First-principles data

Crystal; Space group; Case; Method; Remark; Result
Ca1 Ir6 Si4 Zr1; P6/mmm, no. 191; -; DFT (PBE); -; density of states within about 0.4 eV of the Fermi level 0.356 states/eV per atom
O9 Pb3 Ru2 Sn1; P4/mmm, no. 123; +4.5% (001) biaxial strain; DFT (PBEsol); -; "density of states within about 0.4 eV of the Fermi level 0.526 states/eV per atom; energy relative to the unstrained cell 48.08 meV/atom; mean in-plane stress, positive in tension 8.039 GPa"
NbMo3S8; Imm2; +2.4% biaxial strain in the (010) plane, other dimensions held; r²SCAN+D3(BJ); doubtful; density of states within about 0.4 eV of the Fermi level 0.220 states/eV per atom
Li2Pt5Zn5; Cmm2; -; DFT (PBEsol); -; density of states within about 0.4 eV of the Fermi level 0.348 states/eV per atom
Ir1 O4 Ti1; Pmmm, no. 47; +2% [010] uniaxial strain; DFT (LDA); -; density of states within about 0.4 eV of the Fermi level 0.291 states/eV per atom
Ta4Co6RhCu; Cm; at 1.5 GPa; DFT (r2SCAN); -; "density of states within about 0.4 eV of the Fermi level 1.068 states/eV per atom; spin polarisation near the Fermi level -9.21 %; largest spin moment on one atom 1.630 μB"
Al1 B2 P6 Sb3; P31m, no. 157; -; DFT (PBE); -; density of states within about 0.4 eV of the Fermi level 0.218 states/eV per atom
C1 N2 Ti3; C2/m, no. 12; ordered variant in C2/m; DFT (r2SCAN); -; "density of states within about 0.4 eV of the Fermi level 0.335 states/eV per atom; energy relative to the C2/c order 1.293 meV/atom"